Simulation summary

Calculations on BiMnGaO5 (Pbam) with r2SCAN+U yield an avg. Bader vol. (Bi) of 16.2 Å³, an avg. Bader vol. (Mn) of 6.7 Å³, an avg. Bader vol. (Ga) of 8.2 Å³ and an avg. Bader vol. (O) of 12.2 Å³.
With r2SCAN+rVV10, we obtain for C20H12Cd3N14S6 (P-1, no. 2) a C45 of -2.8 GPa, a C46 of 1.9 GPa and a C56 of -1.7 GPa.
Calculations on Ge1 Ra2 (Pnma, no. 62) with DFT-r2SCAN yield a formation energy per atom of -0.47 eV atom⁻¹.
With DFT-r2SCAN, we obtain for Co1 Fe3 Rh12 (P4/mmm, no. 123) a net magnetic moment μ of 0.50 μ_B/atom.
With DFT-r2SCAN, we obtain for Ba2SrPd2 (Immm) a distance between nearest palladium atoms of 2.81 Å, a Sr–Pd nearest-neighbor distance of 3.16 Å and a Ba–Pd nearest-neighbor distance of 3.27 Å.
Calculations on Cs3 F7 Hg2 (I4/mmm, no. 139) with DFT-HSE06 yield a calculated band gap of 3.09 eV.
With r2SCAN+rVV10, we obtain for Ca4 Se5 Sr1 (C2/m, no. 12) an average electron effective mass of 0.40 m_e.
With DFT-r2SCAN, we obtain for Mg3 Pd4 Zr1 (P4/mmm, no. 123) (remark: elastically unstable) a theoretical density of 7.47 g/cm3.
With DFT-r2SCAN, we obtain for Ag1 In1 O4 Pd1 (Imma, no. 74) an Ag-site V_zz of 4.91 ×10²¹ V/m², an asymmetry parameter of the electric field gradient at Ag of 0.28, an In-site V_zz of -12.6 ×10²¹ V/m², an asymmetry parameter of the electric field gradient at In of 0.78, a size of the In NMR quadrupolar coupling C_Q of 235 MHz and a position of the highest-frequency peak in the indium NQR spectrum of 37.2 MHz.
Calculations on Cr1 F6 Mo1 Tl1 (C2/c, no. 15) with r2SCAN+U yield an average electron effective mass of 15.00 m_e.
Calculations on GeIrS4 (C2/m) with r2SCAN+rVV10 yield a volume-normalised absorption cross-section of a small spherical particle in water over 400–700 nm of 4.6 μm²/μm³ and a volume-normalised absorption cross-section of a small spherical particle in water over 700–1350 nm of 11 μm²/μm³.
With r2SCAN+rVV10, we obtain for CrTi2S6 (C2/m) a Cr 3d PDOS at E_F (states/eV/Cr atom) of 0.39, a Ti 3d PDOS at E_F (states/eV/Ti atom) of 0.090 and a S 3p PDOS at E_F (states/eV/S atom) of 0.30.
Calculations on Ag1 Pd3 S4 (P4_2/m, no. 84) with DFT-r2SCAN yield an ε_2^inter(3 eV) of 14 and an ε_2^inter(5 eV) of 7.5.
With r2SCAN+rVV10, we obtain for As4 Cu1 H10 O16 (P-1, no. 2) a conduction-band effective mass at 26° from the a axis of 14 m_e.
Calculations on O4 Ru1 Sb1 (I4_1md, no. 109) with DFT-r2SCAN yield a mean Bader effective charge Q_B of Ru of 1.65 e, a mean Bader effective charge Q_B of Sb of 3.01 e and a mean Bader effective charge Q_B of O of -1.16 e.
With r2SCAN+rVV10, we obtain for Cl8 In1 K1 Pu2 (P2/m, no. 10) a m_e* (DOS) of 7.5 m_e, an effective density of states for electrons at T = 300 K of 5.1e+20 cm^-3, a gap to the next-higher conduction band in the same spin channel of 0.00 eV, a ΔE from CBM to opposite-spin CBM of 1.63 eV, a hole eff. mass of 3.3 m_e and a hole density-of-states effective mass of 2.5 m_e.